Formula, Case, Method, Remark, Result
polar orthorhombic ZrO2 (space group Pca2₁), "(011) film, biaxial in-plane strain of +2%", r²SCAN+rVV10, -, volume per cation site 34.72 Å³; mean polar displacement of the anions from their fluorite sites 0.267 Å; mean in-plane stress (positive if tensile) 6.5 GPa
gaseous CuCl2, name: copper dichloride, B2GP-PLYP-D3(BJ)//ωB97X-D3(BJ), not checked against measurements, adiabatic ionization energy (the cation is rearranged) 9.93 eV
fcc copper (111) junction containing 3 oxygen atoms per square nanometre at the interface, "from the lower lead upward, close-packed rows aligned, the leads mutually twinned", r²SCAN, an idealized interface, net Bader charge per area of the O -3.3 e/nm²
N_O in the Pt(111)/m-HfO2(010)/Pt(111) stack, "N = 9.4×10¹³ cm⁻², 1.3 Å from the electrode's outermost plane at interface 1, site with 2 Hf and 1 Pt bonds", HSE06, one site in one model; the defect moves or rebonds away from this site; run without spin, number of Bader electrons that the electrode gains from the defect -0.01; Bader charge of the N atom -1.00 e